{"compound": "KSi3As3", "space_group": "Pbam", "method": "DFT-r2SCAN", "lattice contribution to the thermal conductivity at 300 K, maximized over direction (Boltzmann equation, r2SCAN functional) [W/(m K)]": 5.94, "r2SCAN gain in phonon thermal conductivity at 300 K with all elements monoisotopic [%]": 1.6}
{"compound": "Cu4CdZnSn2S8", "space_group": "P-42m", "method": "DFT-r2SCAN", "lattice contribution to the thermal conductivity at 300 K, maximized over direction (Boltzmann equation, r2SCAN functional) [W/(m K)]": 7.42, "r2SCAN-BTE orientationally averaged lattice thermal conductivity at 300 K in the isotopically pure limit [W/(m K)]": 7.04, "Γ_4ph/Γ_total of heat-carrying phonons at 300 K (r2SCAN, BTE) [%]": 18.9, "r2SCAN BTE mean free path Λ50 at 50% thermal conductivity accumulation at 300 K [nm]": 177.0, "a-axis lattice thermal conductivity at 300 K (r2SCAN, phonon BTE) [W/(m K)]": 7.42, "b-axis lattice thermal conductivity at 300 K from the Boltzmann transport equation with r2SCAN [W/(m K)]": 7.42}
{"compound": "CaTi4O9", "space_group": "P4/n", "method": "DFT-r2SCAN", "lattice contribution to the thermal conductivity at 300 K, maximized over direction (Boltzmann equation, r2SCAN functional) [W/(m K)]": 6.16}
{"compound": "GaSi2As", "space_group": "I-42d", "method": "r2SCAN+rVV10", "lattice contribution to the thermal conductivity at 300 K, maximized over direction (Boltzmann equation, r2SCAN functional) [W/(m K)]": 80.33, "isotope effect P = κ_pure/κ_nat − 1 on the lattice thermal conductivity at 300 K in vdW-corrected r2SCAN [%]": 6.94}
{"compound": "beta-LuBO3", "method": "DFT-r2SCAN", "lattice contribution to the thermal conductivity at 300 K, maximized over direction (Boltzmann equation, r2SCAN functional) [W/(m K)]": 9.43}
{"compound": "K2ZnSe2", "space_group": "Ibam", "method": "r2SCAN+rVV10", "lattice contribution to the thermal conductivity at 300 K, maximized over direction (Boltzmann equation, r2SCAN functional) [W/(m K)]": 1.94}
{"compound": "Ag2MgSiTe4", "space_group": "I-4", "method": "r2SCAN+rVV10", "lattice contribution to the thermal conductivity at 300 K, maximized over direction (Boltzmann equation, r2SCAN functional) [W/(m K)]": 0.93}
{"compound": "Ba3Si2As4", "space_group": "C2/c", "method": "DFT-r2SCAN", "lattice contribution to the thermal conductivity at 300 K, maximized over direction (Boltzmann equation, r2SCAN functional) [W/(m K)]": 1.41, "bulk-normalised phonon thermal conductivity κph/κph,bulk at grain size d = 50 nm and T = 300 K (r2SCAN) [%]": 66.9}